Re on Zn's site in zinc-blende ZnS in F-43m was studied in DD-RSH-CAM, where its nearest-neighbour Re–S distance, charge state 0 equals 2.42 Å, its Re dopant offset from the lattice site at q = 0 equals 0.03 Å, its nearest-neighbour Re–S distance, charge state -1 equals 2.37 Å and its Re dopant offset from the lattice site at q = -1 equals 0.10 Å.